HfTe2 (hafnium ditelluride) (R-3m, rhombohedral); r2SCAN+D3(BJ); volume: 31.7 Å³ per atom